{"compound": "second transition state of NH3-aided water attack on the silicon nitride model cluster Si(NH2)2(OH)-N(SiH3)2 in aqueous solution (Si–N cleavage pathway)", "system": "3 further explicit waters, etchant at 1 mol/L, associative path; at this point: Si-N breaks", "method": "B3LYP-D4/C-PCM", "Si(central)–N(leaving) bond length [angstrom]": 2.870, "modulus of the imaginary frequency ω_i [1/cm]": 78}